Simulation summary

Fe5Ir (space group Cmmm)
functional: HSE06 hybrid DFT
remark: without LO-TO splitting
highest zone-center phonon frequency: 295 cm⁻¹

AsIrLaO (space group P4/nmm)
functional: r2SCAN meta-GGA
resistivity at 300 K: 61 μΩ cm